First-principles data

compound & space group & method & ΔH$_f$ [eV/atom] \\
\hline
CaLaAu2Ge2 & P-6m2 & DFT-r2SCAN & -0.86 \\
triclinic K$_4$Co$_3$FeO$_8$ & P1, no. 1 & r2SCAN+U & -1.50 \\
hexagonal NiBe$_3$ & P6$_3$/mmc, no. 194 & DFT-r2SCAN & -0.28 \\
AgMnF4 & #109 & DFT-PBE & -1.95 \\